- Mg6La2Ge3, (10-10) film, about 7 Å thick (on the ordered crystal's own axes): PBEsol density of states within about 0.2 eV of the Fermi level 0.376 states/eV per atom
- Rh5Zn4Si(110) in P4/mmm, film 6.2 angstroms in thickness: r2SCAN density of states within about 0.2 eV of the Fermi level 0.694 states/eV per atom
- Sc3Ru2PdIn3(10-10) in P-62m, film 13.2 angstroms in thickness: r2SCAN density of states within about 0.2 eV of the Fermi level 0.744 states/eV per atom
- V2MoS6 in C2/m, freestanding sheet, 1L: mBEEF density of states within about 0.2 eV of the Fermi level 0.376 states/eV per atom